mBEEF run on IrCa2B [R3m], neutral vacant B site, 28-atom simulation cell finished: density of states within about 0.4 eV of the Fermi energy = 0.538 states/eV per atom
GGA-PBEsol run on Al10CuPtW4 [Fmmm], substitutional Sn impurity at the Al site (next to 6 Al, 1 Cu, 1 Pt and 4 W), 1 out of 20 finished: density of states within about 0.4 eV of the Fermi energy = 0.316 states/eV per atom
r2SCAN+D3(BJ)-ATM run on Hf5S2Se6Te2 [P3m1], neutral vacant Te site (site 2 of 2), 45-atom simulation cell finished: density of states within about 0.4 eV of the Fermi energy = 0.271 states/eV per atom
OFR2 run on TiMo3Al12 [Cm], W substituting for Mo (site 1 of 3), 1 in 6 (remark: doubtful: the average over energy may be far from the value at the Fermi level itself, and can even change the other way) finished: density of states within about 0.4 eV of the Fermi energy = 0.380 states/eV per atom
SCAN run on MoW2Mn6Si3 [C2/m] finished: density of states within about 0.4 eV of the Fermi energy = 0.433 states/eV per atom
r²SCAN run on A15 Cr3Ge finished: density of states within about 0.4 eV of the Fermi energy = 0.717 states/eV per atom
HSE run on Mg4IrNiIn2 [P-6m2], Mn substituting for Mg (next to 3 In, 3 Ir, 4 Mg and 1 Ni), 1 in 16 finished: density of states within about 0.4 eV of the Fermi energy = 0.381 states/eV per atom, degree of spin polarisation around EF = -0.81 %, total magnetic moment per cell = 4.279 μB, largest single-site spin moment (m_max) = 4.396 μB
r2SCAN+SOC run on PtLaMgGe2 [I-4m2] finished: density of states within about 0.4 eV of the Fermi energy = 0.250 states/eV per atom
DFT-LDA run on CuFe3Sb12 [R-3] finished: density of states within about 0.4 eV of the Fermi energy = 0.672 states/eV per atom, degree of spin polarisation around EF = -26.07 %, largest single-site spin moment (m_max) = 0.372 μB
HSE12s run on PdPt2Si4 [R-3m], substitutional Ag impurity at the Pt site, 1 out of 8 finished: density of states within about 0.4 eV of the Fermi energy = 0.259 states/eV per atom
DFT-LDA run on W5GeSi9 [I4mm], Ti substituting for W (site 3 of 5), 20% Ti finished: density of states within about 0.4 eV of the Fermi energy = 0.221 states/eV per atom
DFT-LDA run on Pd4HfScSi2 [Amm2], substitutional In impurity at the Si site (next to 6 Pd and 3 Sc), 1 out of 8 finished: density of states within about 0.4 eV of the Fermi energy = 0.478 states/eV per atom
r²SCAN run on NbZr3C2N2 [R-3m], substitutional W impurity at the Nb site, 1 out of 4 finished: density of states within about 0.4 eV of the Fermi energy = 0.297 states/eV per atom
DFT-LDA run on Y8CSe3S4 [R-3m], neutral S vacancy (site 2 of 2), 32-atom cell finished: density of states within about 0.4 eV of the Fermi energy = 0.386 states/eV per atom
optB88-vdW run on Nb2CoRuAl [C2/c] finished: density of states within about 0.4 eV of the Fermi energy = 0.900 states/eV per atom
GFN1-xTB (tight binding) run on NbW2S3Se3 [P3m1] finished: density of states within about 0.4 eV of the Fermi energy = 0.345 states/eV per atom